Computed values

Compound  Case  Method  Remark  Result
amorphous SiO$_2$ with one OH group per six Si atoms (Si$_{36}$O$_{75}$H$_6$ model)  reaction Si-OH + HCl → Si-Cl + H2O of one molecule with one Si-OH bond, one bond selected for low product energy, r = 1.62 Å, CN(attacked Si) = 4 O, CN(leaving O) = 1 H + 1 Si, angle at the leaving atom 124°  r2SCAN+rVV10  this method missed its lab check on reaction energies; the glass is a bond-switching model  free energy of reaction (each gas at 1 bar, with the by-product removed to the gas, 25 °C) 0.18 eV; free energy of reaction (each gas at 1 bar, with the by-product removed to the gas, 400 °C) 0.15 eV; free energy of reaction (each gas at 1 bar, with the by-product removed to the gas, 900 °C) 0.13 eV
a-SiO$_2$ (normal density, bond-switching model)  reaction Si-O + H2O → Si-OH + H-O of one molecule with one Si-O bond, attack on Si bonded to 4 O, cleaving one typical 1.6 Å bond to O that bridges 2 Si at 156°  r2SCAN+rVV10  this method missed its lab check on reaction energies; the glass is a bond-switching model  free energy of reaction (each gas at 1 bar, 25 °C) 0.90 eV; free energy of reaction (each gas at 1 bar, 400 °C) 1.49 eV; free energy of reaction (each gas at 1 bar, 900 °C) 2.23 eV
amorphous phase of InGaZnO$_4$  reaction In-O + H2O → In-OH + H-O of one molecule with one In-O bond, one In–O bond (2.12 Å, chosen for a low saddle-point energy), In under attack 6-fold coordinated by O, leaving O shared by 1 Zn and 2 In at 116° and 138° to the bond  r2SCAN+rVV10  this method missed its lab check on reaction energies; a learned potential made the glass; other bonds change too; the search is unsure in glasses with a metal; the attacked bond doesn't fully break  free energy of reaction (each gas at 1 bar, 25 °C) 0.03 eV; free energy of reaction (each gas at 1 bar, 400 °C) 0.67 eV; free energy of reaction (each gas at 1 bar, 900 °C) 1.48 eV
amorphous hydrogenated silicon carbonitride (a-SiCN:H) containing 39 at.% hydrogen (Si$_{36}$N$_{22}$C$_{28}$H$_{54}$ model)  reaction Si-N + HBr → Si-Br + H-N of one molecule with one Si-N bond, at one 1.77 Å bond picked for a low transition state, with the attacked Si bonded to 1 H, 1 N and 2 C, and the leaving N to 1 H and 2 Si at angles of 114° and 121° to the bond  r2SCAN+rVV10  this method missed its lab check on reaction energies; the glass is a bond-switching model  free energy of reaction (each gas at 1 bar, 25 °C) -1.04 eV; free energy of reaction (each gas at 1 bar, 400 °C) -0.48 eV; free energy of reaction (each gas at 1 bar, 900 °C) 0.24 eV
porous carbon-doped oxide (SiCOH) with a methyl-to-silicon ratio of 2:3 (Si$_{27}$C$_{18}$O$_{45}$H$_{54}$ supercell)  reaction Si-CH3 + HCl → Si-Cl + CH4 of one molecule with one Si-CH3 bond, scission of a representative 1.84 Å bond, with 3 O and 1 C around the attacked silicon and 3 H and 1 Si around the leaving carbon, whose other bonds lie 111°, 111° and 112° from it  r2SCAN+rVV10  this method missed its lab check on reaction energies; the glass is a bond-switching model  free energy of reaction (each gas at 1 bar, with the by-product removed to the gas, 25 °C) -1.01 eV; free energy of reaction (each gas at 1 bar, with the by-product removed to the gas, 400 °C) -0.97 eV; free energy of reaction (each gas at 1 bar, with the by-product removed to the gas, 900 °C) -0.87 eV
FSG (SiOF) with 7 at.% F (modeled as Si$_{36}$F$_8$O$_{68}$)  reaction Si-F + H2 → Si-H + HF of one molecule with one Si-F bond, local environment of one 1.58 Å bond selected for low product-state energy: target Si linked to 1 F and 3 O, outgoing F to 1 Si  r2SCAN+rVV10  this method missed its lab check on reaction energies; the glass is a bond-switching model  free energy of reaction (each gas at 1 bar, with the by-product removed to the gas, 25 °C) 1.47 eV; free energy of reaction (each gas at 1 bar, with the by-product removed to the gas, 400 °C) 1.39 eV; free energy of reaction (each gas at 1 bar, with the by-product removed to the gas, 900 °C) 1.30 eV
Si$_{40}$C$_{44}$H$_{60}$ model of a-SiC:H at 42 at% H  reaction Si-CH3 + NH3 → Si-NH2 + CH4 of one molecule with one Si-CH3 bond, for cleavage of one typical Si–C bond of length 1.88 Å, Si center bound to 4 C, departing C bound to 3 H and 1 Si, angles at C of 106°, 108° and 120° to the bond  r2SCAN+rVV10  this method missed its lab check on reaction energies; the glass is a bond-switching model  free energy of reaction (each gas at 1 bar, with the by-product removed to the gas, 25 °C) -0.75 eV; free energy of reaction (each gas at 1 bar, with the by-product removed to the gas, 400 °C) -0.73 eV; free energy of reaction (each gas at 1 bar, with the by-product removed to the gas, 900 °C) -0.72 eV
amorphous phase of GeSe$_2$  reaction Se-Se + HF → Se-F + H-Se of one molecule with one Se-Se bond, at one 2.36 Å bond picked as typical, with the attacked Se bonded to 1 Se and 1 Ge, and the leaving Se to 1 Ge and 1 Se at an angle of 98° to the bond  r2SCAN+rVV10  this method missed its lab check on reaction energies; a learned potential made the glass; the attacked bond doesn't fully break  free energy of reaction (each gas at 1 bar, 25 °C) 1.48 eV; free energy of reaction (each gas at 1 bar, 400 °C) 2.02 eV; free energy of reaction (each gas at 1 bar, 900 °C) 2.71 eV
P-doped amorphous SiO2 (PSG) with eight Si atoms for every P atom (simulation cell Si$_{32}$P$_4$O$_{74}$)  reaction Si-O + NH3 → Si-NH2 + H-O of one molecule with one Si-O bond, attack on Si bonded to 4 O, cleaving one typical 1.61 Å bond to O that bridges 2 Si at 156°  r2SCAN+rVV10  this method missed its lab check on reaction energies; the glass is a bond-switching model; other bonds change too; the attacked bond doesn't fully break  free energy of reaction (each gas at 1 bar, 25 °C) 1.38 eV; free energy of reaction (each gas at 1 bar, 400 °C) 2.06 eV; free energy of reaction (each gas at 1 bar, 900 °C) 2.92 eV
amorphous As2Se3  reaction As-As + H2O → As-OH + H-As of one molecule with one As-As bond, at one 2.52 Å bond picked for a low transition state, with the attacked As bonded to 2 Se and 1 As, and the leaving As to 2 Se and 1 As at angles of 86° and 96° to the bond  r2SCAN+rVV10  this method missed its lab check on reaction energies; a learned potential made the glass; other bonds change too; includes a lasting rearrangement of the glass  free energy of reaction (each gas at 1 bar, 25 °C) 0.97 eV; free energy of reaction (each gas at 1 bar, 400 °C) 1.55 eV; free energy of reaction (each gas at 1 bar, 900 °C) 2.27 eV
amorphous phase of Zn$_2$SiO$_4$  reaction Zn-O + H2O → Zn-OH + H-O of one molecule with one Zn-O bond, at one 2.09 Å bond picked for a low product, with the attacked Zn bonded to 4 O, and the leaving O to 1 Si and 2 Zn at angles of 97° and 137° to the bond  r2SCAN+rVV10  this method missed its lab check on reaction energies; a learned potential made the glass; other bonds change too; the search is unsure in glasses with a metal; includes a settling of the glass itself  free energy of reaction (each gas at 1 bar, 25 °C) -1.04 eV; free energy of reaction (each gas at 1 bar, 400 °C) -0.39 eV; free energy of reaction (each gas at 1 bar, 900 °C) 0.44 eV
amorphous Si3N4  reaction Si-N + HCl → Si-Cl + H-N of one molecule with one Si-N bond, at one 1.65 Å bond picked as typical, with the attacked Si bonded to 4 N, and the leaving N to 2 Si at an angle of 129° to the bond  r2SCAN+rVV10  this method missed its lab check on reaction energies; a learned potential made the glass; other bonds change too; the molecule splits at another bond first; the attacked bond doesn't fully break  free energy of reaction (each gas at 1 bar, 25 °C) 2.31 eV; free energy of reaction (each gas at 1 bar, 400 °C) 2.94 eV; free energy of reaction (each gas at 1 bar, 900 °C) 3.76 eV
a-SiBCN containing 8 at.% H (Si$_{28}$B$_{24}$N$_{54}$C$_8$H$_{10}$ cell)  reaction B-N + NH3 → B-NH2 + H-N of one molecule with one B-N bond, one representative bond, r = 1.58 Å, attacked atom B (neighbors N ×3), leaving atom N (neighbors B ×3, Si ×1, angles to the bond 103°/106°/136°)  r2SCAN+rVV10  this method missed its lab check on reaction energies; the glass is a bond-switching model; other bonds change too; this glass's gap and easiest reactions may be those of defects  free energy of reaction (each gas at 1 bar, 25 °C) 1.15 eV; free energy of reaction (each gas at 1 bar, 400 °C) 1.88 eV; free energy of reaction (each gas at 1 bar, 900 °C) 2.83 eV
amorphous Y2O3  reaction Y-O + H2O → Y-OH + H-O of one molecule with one Y-O bond, at one 2.18 Å bond picked as typical, with the attacked Y bonded to 6 O, and the leaving O to 5 Y at angles of 85°, 103°, 118° and 150° to the bond  r2SCAN+rVV10  this method missed its lab check on reaction energies; a learned potential made the glass; other bonds change too; the search is unsure in glasses with a metal; the molecule falls apart with no barrier; the attacked bond doesn't fully break  free energy of reaction (each gas at 1 bar, 25 °C) -0.90 eV; free energy of reaction (each gas at 1 bar, 400 °C) -0.24 eV; free energy of reaction (each gas at 1 bar, 900 °C) 0.60 eV
amorphous phase of SnO$_2$  reaction Sn-O + HF → Sn-F + H-O of one molecule with one Sn-O bond, one representative bond, d(Sn–O) = 2.05 Å, forming ∠Sn–O–Sn = 102° and 130°, attacked Sn bound to 6 O, leaving O to 3 Sn  r2SCAN+rVV10  this method missed its lab check on reaction energies; a learned potential made the glass; other bonds change too; the search is unsure in glasses with a metal; the molecule falls apart with no barrier; the attacked bond doesn't fully break  free energy of reaction (each gas at 1 bar, 25 °C) 0.82 eV; free energy of reaction (each gas at 1 bar, 400 °C) 1.40 eV; free energy of reaction (each gas at 1 bar, 900 °C) 2.14 eV
amorphous phase of Ga$_2$O$_3$  reaction Ga-O + H2O → Ga-OH + H-O of one molecule with one Ga-O bond, local geometry of one bond selected for a low transition state: length 1.93 Å, Ga–O–Ga angles involving it 93° and 137°, 4 O nearest neighbours at the attacked Ga, 3 Ga at the leaving O  r2SCAN+rVV10  this method missed its lab check on reaction energies; a learned potential made the glass; other bonds change too; the search is unsure in glasses with a metal; the molecule falls apart with no barrier  free energy of reaction (each gas at 1 bar, 25 °C) -0.44 eV; free energy of reaction (each gas at 1 bar, 400 °C) 0.22 eV; free energy of reaction (each gas at 1 bar, 900 °C) 1.09 eV